First-principles data

IrPd2Pt9 in P4/mmm by r²SCAN -> E_form 0.01 eV per atom
La2CoB10 in Pbam by r²SCAN -> D(EF) 0.21 per eV per atom